When an O atom (neighbours Ga at 1.86 Å (which has 4 O), Ga at 1.87 Å (3 O), Ga at 1.94 Å (4 O); 3.0 Å from the defect) at an O vacancy with two H 3.0 Å away (charge +1; as H2; the missing O was bonded to 1 Ga and 2 Zn; the metals nearest to the vacant site are Ga at 1.8 Å, Zn at 2.6 Å, Zn at 2.8 Å, In at 3.1 Å and Ga at 3.7 Å) in InGaZnO4 (amorphous, low density, 4.75 g/cm³) is calculated with HSE06 on r2SCAN geometries (remark: not checked against measurements; a learned potential made the glass; the structure isn't a minimum in HSE06; this form is never the stable one in HSE06), the ¹⁷O a_iso is -44.7 MHz, the ¹⁷O hyperfine principal value (smallest in magnitude) is -33.3 MHz, the intermediate-magnitude principal component of the oxygen-17 hyperfine interaction is -33.7 MHz and the principal value of A(¹⁷O) with the largest magnitude is -67.3 MHz.